First-principles data

Q: What does SevenNet-l3i5 (machine-learned potential) give for Hg1 Pb2 Sn2 Te5 (Cm, monoclinic)?
A: The lowest optical phonon at the zone centre (negative if imaginary) is 16.84 cm⁻¹.

Q: What does TPSS give for TiRhAg2 (I4/mmm) (at 4.5 GPa)?
A: The density of states within about 0.2 eV of the Fermi level is 0.415 states/eV per atom and the mean Fermi velocity is 4.070 10⁵ m/s.

Q: What does PBEsol give for Gd1 K1 Te2 (R3̄m, rhombohedral) (+1.6% uniaxial strain along [0001]) (remark: without LO-TO splitting)?
A: The top optical phonon is 146 cm⁻¹.

Task: estimate the HSE06 result for Ga2 Ir3 Zn1 (P4/mmm, tetragonal).
Answer: energy of formation -0.55 eV per atom

Q: What does PBEsol give for Co9 Ir1 Ni2 (P6̄2m, hexagonal)?
A: The energy of formation is 0.01 eV per atom.

Task: estimate the PBEsol result for Bi1 In1 O4 (Cmmm, orthorhombic).
Answer: volume 13.4 Å³ per atom

Task: estimate the EAM (force field) result for Au5 Pt1 (C2/m, monoclinic) (remark: without LO-TO splitting).
Answer: top optical phonon 226 cm⁻¹

Q: What does LDA give for Al2 C2 Ca1 (P3̄m1, trigonal) (remark: without LO-TO splitting)?
A: The top optical phonon is 611 cm⁻¹.

Q: What does MACE-MPA-0 (machine-learned potential) give for BaCuSi2P3 (P21/m)?
A: The energy of formation is -0.45 eV per atom.

Q: What does GAM give for Ag1 Ga1 O8 Se2 (C2/m, monoclinic)?
A: The volume is 14.5 Å³ per atom.

Q: What does LDA give for CeFeGe3 (I4mm) (-1% uniaxial strain along [001])?
A: The energy relative to the unstrained cell is 1.004 meV/atom and the uniaxial stress, positive in tension is -1.393 GPa.

Q: What does PBEsol give for Pd2AgSn (Fm-3m)?
A: The volume is 16.3 Å³ per atom.

Task: estimate the PET-OMat-S (machine-learned potential) result for CdAlGaSe3Te (P1).
Answer: energy of formation -0.64 eV per atom

Task: estimate the r2SCAN result for Hg1 Nb1 Rh2 (I4/mmm, tetragonal) (-1% biaxial strain in the (001) plane).
Answer: strain normal to the (001) plane 1.246 %

Q: What does PBEsol give for Cs1 S2 V1 (C2/c, monoclinic) (-1% uniaxial strain along [010])?
A: The theoretical band gap is 0.00 eV.

Q: What does MS-B86bl give for Mg2Bi2S4IBr (Cm)?
A: The theoretical band gap is 2.28 eV.

Task: estimate the r2SCAN result for Cu1 Ge1 Sb1 Te1 (R3m, rhombohedral) (+2.4% shear strain between [0001] and [11-20]) (remark: without LO-TO splitting).
Answer: top optical phonon 237 cm⁻¹

Task: estimate the r2SCAN result for Al3 Ni2 (I4/mmm, tetragonal).
Answer: lattice constant a 2.968 Å, lattice constant c 14.14 Å, density 5.285 g/cm³, mean distance to the nearest neighbour 2.458 Å and mean distance from Ni to its 8 nearest neighbours 2.493 Å
Experimentally, Al3 Ni2 (P-3m1) has a density of 4.9 g/cm³.

Q: What does WC give for Mo7 Nb1 (Im3̄m, cubic)?
A: The density of states within about 0.2 eV of the Fermi level is 0.618 states/eV per atom.

Q: What does r2SCAN give for Al2 B1 Ir6 (Fm3̄m, cubic)?
A: The density of states within about 0.2 eV of the Fermi level is 0.505 states/eV per atom.

Task: estimate the PET-OMat-S (machine-learned potential) result for Cd5 La1 (P6/mmm, hexagonal) (remark: without LO-TO splitting).
Answer: top optical phonon 175 cm⁻¹

Task: estimate the r2SCAN result for ordered PdIn₀.₅Ga₀.₅ (Fm3̄m, cubic).
Answer: density 10.24 g/cm³, mean distance to the nearest neighbour 2.756 Å, lattice constant a 6.364 Å and mean distance from the Ga site to its 8 nearest neighbours 2.756 Å

Q: What does MACE-MPA-0 (machine-learned potential) give for Pd1 Sn2 Ti6 (P6̄2m, hexagonal)?
A: The elastic constant C44 is 63.80 GPa, the Poisson's ratio (Hill average) is 0.358, the longitudinal speed of sound in a polycrystal is 5.269 km/s, the transverse speed of sound in a polycrystal is 2.479 km/s and the elastic Debye temperature is 316.9 K.

Task: estimate the HSE06 result for B1 Te1 Zr2 (P6₃/mmc, hexagonal).
Answer: energy of formation -0.98 eV per atom